1. FeCo₂ (space group C2/m), (001)-oriented surface, 7.9 Å thick: HSE06 magnetic moment 2.3 μB per atom
2. CoTeS (space group P3m1), freestanding sheet, thickness 1 layer: r2SCAN+rVV10 theoretical bandgap energy 0.0 eV
3. TaSn₂S₃Se₃ (space group P3m1), point defect V_{Ta}⁰, 36 atoms per supercell, pure elements as reference: LDA (remark: doubtful: it includes the strain energy of another functional's geometry) formation energy E_f 3.2 eV
4. Sc₂InN₃ (space group Pmmn), (010)-oriented surface, 9.1 Å thick: r2SCAN+SOC (remark: doubtful: it includes the strain energy of another functional's geometry) surface energy 1.2 J/m2
5. SrCa₂Ir (space group Cmcm), (001)-oriented surface, 9.2 Å thick: r2SCAN WF 2.8 eV
6. La-438 (space group I4/mmm), substitutional vanadium impurity at the nickel site (site 1 of 2), site fraction 1/6: r2SCAN (remark: doubtful: two programs disagree under PBEsol) max. atomic spin moment m_s 1.688 Bohr magnetons
7. Sc₂Co₂GeSi (space group P4mm): PBEsol electronic DOS in a window of about ±0.4 eV centered on the Fermi energy 0.740 states/eV per atom, modulus of rigidity (Hill average) 70.33 GPa, VRH-averaged elastic modulus E 178.0 GPa, elastic tensor component C11 215.1 GPa, elastic tensor component C12 89.14 GPa, elastic tensor component C13 85.99 GPa
8. Co₂PtNiAl₄ (space group R3̄m), point defect Al_{Pt}⁰, 32 atoms per supercell, pure elements as reference: r2SCAN formation energy E_f 2.9 eV
9. Zr₄HfWPd₂Si₈ (space group Cm): LAK (remark: doubtful: it includes the strain energy of another functional's geometry) mixing energy relative to Zr₂HfPdSi₄ and Zr₂WPdSi₄ in the Pm structure 38.79 meV per atom
10. Al₅PAsSb₃ (space group R3m), point defect Si_{Al} (next to 3 P and 1 Sb), site fraction 1/20: r2SCAN+rVV10 substitution energy E_sub 2.0 eV
11. Ba₄SrAu₂O₈ (space group I4/mmm), point defect Hᵢ⁰, periodic cell with 60 atoms: HSE06 theoretical largest energy gap near the Fermi level 2.940 eV, theoretical energy gap between occupied and unoccupied states 0.000 eV
12. MgMoN2 (space group P63/mmc), Na substituting for Mo, 1 in 8: HSE06 (remark: doubtful: it includes the strain energy of another functional's geometry) substitution energy E_sub 7.3 eV
13. YScFe₂CGe₂ (space group Cm), (010)-oriented surface, 5.8 Å thick: PBEsol theoretical bandgap energy 0.0 eV
14. L12 TaCo₃, point defect Sn_{Co}, site fraction 1/24: HSE06 electronic DOS in a window of about ±0.4 eV centered on the Fermi energy 0.338 states/eV per atom
15. Pd₆Ge₂S (space group P6̄2m), (101̄0)-oriented surface, 17.9 Å thick: PBEsol electronic DOS in a window of about ±0.2 eV centered on the Fermi energy 0.392 states/eV per atom
16. BiBaBS4 (space group P-1, No. 2), Zn-for-B substitution, 1 in 6: r2SCAN substitution energy E_sub 1.9 eV
17. ZrCoSi₂ (space group Immm), substitutional vanadium impurity at the zirconium site (14-fold site), site fraction 1/8: PBEsol (remark: doubtful: it relaxed to a cell whose proportions differ from the given one's by over 8%) electronic DOS in a window of about ±0.4 eV centered on the Fermi energy 0.416 states/eV per atom, spin polarization ratio near the Fermi energy 7.62 %, net μ_spin per cell 0.926 Bohr magnetons, max. atomic spin moment m_s 1.062 Bohr magnetons
18. Ca₆Mg₅Al (space group C2/m), point defect Sn_{Mg} (site 1 of 3), site fraction 1/10: HSE06 (remark: doubtful: it includes the strain energy of another functional's geometry) substitution energy E_sub -1.3 eV
19. HgZn₂S₃ (space group Imm2), (100)-oriented surface, 7.8 Å thick: r2SCAN theoretical lowest direct bandgap 2.062 eV
20. Hf₄Ru₃Ir (space group I4/mmm), (100)-oriented surface, 6.8 Å thick: r2SCAN WF 4.4 eV
21. ordered Sn₀.₃₁₂₅Ge₀.₆₈₇₅ (space group P1), point defect V_{Ge}⁰ (site 11 of 11), periodic cell with 48 atoms: PBEsol average outward relaxation of the first-neighbor shell around the defect -0.567 Å, greatest distance moved by any host atom 0.590 Å
22. Ti2Si (space group I4/mcm): PET-OMat-S (machine-learned potential) E_f -0.7 eV per atom
23. RaCd₂P₂ (space group P3̄m1), (112̄0)-oriented surface, 11.0 Å thick: r2SCAN+SOC IP 3.9 eV
24. V₂Al₃ (space group P4₁32), (001)-oriented surface, 11.6 Å thick: LDA (remark: doubtful: it includes the strain energy of another functional's geometry) surface energy 1.9 J/m2